Simulation summary

compound & space group & method & result \\
\hline
CaHgUBr$_6$ & P-31c & r2SCAN+rVV10 & U–Br nearest-neighbor distance 2.79 Å; Ca–Br nearest-neighbor distance 2.89 Å; Hg–Br nearest-neighbor distance 3.57 Å \\
K$_3$Pd$_2$H$_4$ & Cmcm & DFT (r2SCAN) & average QTAIM charge of K 0.72 e; average QTAIM charge of Pd -0.35 e; average QTAIM charge of H -0.36 e \\
Sc6BiAs2Te3 & C2/m & DFT (r2SCAN) & modulus of the arsenic nuclear quadrupole coupling e²Qq/h 10.8 MHz; highest As NQR frequency 5.40 MHz \\
ZnAlPSe & R3m & DFT (r2SCAN) & second-order elastic constant C$_{11}$ 140 GPa; second-order elastic constant C$_{12}$ 49.7 GPa; second-order elastic constant C$_{13}$ 41.1 GPa; second-order elastic constant C$_{33}$ 151 GPa; second-order elastic constant C$_{44}$ 35.7 GPa; second-order elastic constant C$_{14}$ -12.8 GPa \\
HgNiGe$_2$O$_6$ & C2/c & r2SCAN+U & average QTAIM charge of Hg 1.13 e; average QTAIM charge of Ni 1.40 e; average QTAIM charge of Ge 2.47 e; average QTAIM charge of O -1.24 e \\
BiMgGaS4 & Imma & DFT (r2SCAN) & bulk modulus divided by modulus of rigidity 2.31; longitudinal sound velocity 5.00 km s⁻¹; transverse speed of sound 2.62 km s⁻¹; Debye-averaged speed of sound 2.93 km s⁻¹; θ$_D$ 310 K; amorphous limit of the lattice thermal conductivity 0.72 W/m·K \\
BaLaAuTeSe$_2$ & Cmcm & r2SCAN+rVV10 shifted to the HSE06 gap & long-wavelength refractive index 2.72; high-frequency dielectric constant 7.42; n(589 nm) 3.07; optical anisotropy Δn in the long-wavelength limit 0.083; optical birefringence at 589 nm 0.150; direct optical absorption onset E$_{onset}$ at 1 μm⁻¹ 2.21 eV \\
Na$_3$LiSn$_2$O$_6$ & C2/m & DFT (r2SCAN) & atomic volume 11.5 Å³/atom \\
BiCu$_6$O$_8$Br & Fm-3m & r2SCAN+U & atomic volume 12.4 Å³/atom \\
Y5Al3 & P63/mcm & DFT (r2SCAN) & spontaneous magnetization 0.054 T; DOS spin polarization at E$_F$ -26 % \\
MoPd$_9$Au$_2$ & P4/mmm & DFT (r2SCAN) & magnetic moment per atom 0.00 μ_B/atom \\
Ti$_2$NbAl$_5$ & I4/mmm & DFT (r2SCAN) & titanium 3d density of states at the Fermi energy per eV per titanium atom 1.14; niobium 4d density of states at the Fermi energy per eV per niobium atom 1.07; aluminum 3p density of states at the Fermi energy per eV per aluminum atom 0.21 \\
Mg$_{12}$Ga$_6$Sn & R-3 & DFT (r2SCAN) & optical absorption per unit volume of a small spherical particle in water between 400 and 700 nm 5.9 μm²/μm³; optical absorption per unit volume of a small spherical particle in water between 700 and 1350 nm 1.7 μm²/μm³ \\
ScCu$_2$Ga$_2$ & P4/nmm & DFT (r2SCAN) & L* (CIELAB colour) 74; a* (CIELAB colour) 6; b* value 1; chroma C* 6 \\
BaCa$_2$ZnO$_4$ & Cmcm & DFT (r2SCAN) & energy separation between the two highest valence bands 0.00 eV \\
AgSn2Bi & Cmcm & r2SCAN+rVV10 & density 9.04 g cm⁻³ \\
Nb2PtAl3 & P63/mmc & DFT (r2SCAN) & second-order elastic constant C$_{11}$ 321 GPa; second-order elastic constant C$_{12}$ 85.2 GPa; second-order elastic constant C$_{13}$ 115 GPa; second-order elastic constant C$_{33}$ 349 GPa; second-order elastic constant C$_{44}$ 112 GPa \\
Ba$_3$Sr$_7$Ca$_2$ & P2/m & DFT (r2SCAN) & Sr–Ca nearest-neighbor distance 3.80 Å; distance between nearest strontium atoms 3.96 Å; Ba–Sr nearest-neighbor distance 4.14 Å; distance between nearest barium atoms 4.30 Å \\
La$_6$SbS$_4$ & Cmcm & r2SCAN+rVV10 & average QTAIM charge of La 1.37 e; average QTAIM charge of Sb -1.88 e; average QTAIM charge of S -1.59 e \\
LaZnSbS & R-3m & r2SCAN+rVV10 & enthalpy of formation -1.32 eV/atom \\
Sr$_3$Ga$_2$Ge$_2$ & C2/m & DFT (r2SCAN) & V$_{zz}$ at the Ga nucleus -1.95 ×10²¹ V/m²; η$_Q$(Ga) 0.35; modulus of the gallium nuclear quadrupole coupling e²Qq/h 8.04 MHz; highest Ga NQR frequency 4.10 MHz; V$_{zz}$ at the Ge nucleus 11.1 ×10²¹ V/m²; η$_Q$(Ge) 0.51 \\
BaCaAg & Pmm2 & DFT (r2SCAN) & enthalpy of formation -0.15 eV/atom \\
HfTi$_3$Sb$_2$ & I4mm & DFT (r2SCAN) & bulk modulus K 123 GPa \\
ScNiPdZn & F-43m & DFT (r2SCAN) & modulus of rigidity 20.0 GPa; Young's modulus (Y) 57.3 GPa; Poisson coefficient 0.43; density 7.81 g cm⁻³; bulk modulus 136 GPa; Ranganathan–Ostoja-Starzewski anisotropy index 30 \\